crystal, space group, case, functional, calculated SOC-included offset of the absorption edge above Eg [eV], refractive index n at 589 nm (with SOC), birefringence Δn at 589 nm including spin-orbit coupling
Bi2Ti2O7, "I-42d, No. 122", "gap: HSE06, wavelength: 589, thickness: 500", "an independent-particle absorption spectrum with spin-orbit coupling (r2SCAN, with HSE06's shift)", 0.02, 2.68, 0.044